Computed values

At the a mean-field microkinetic model on optB88-vdW//rev-vdW-DF2 (worse than guessing on published processes) level, thermal atomic layer deposition of Mo on Mo(110) from MoO2F2 and CO, with MoO2F2 dosed first (doses: 10 Pa for 2 s then 100 Pa for 10 s, with 5 s purges) (remark: this model missed its lab check; saturation is unsure, as dense layers rebuild the surface; no growth of Mo, with solid MoO2 favoured; that may be false, as this functional puts deposition too far uphill) shows a net Mo gain per ALD cycle at a substrate temperature of 200 °C of 0.00 atoms/nm².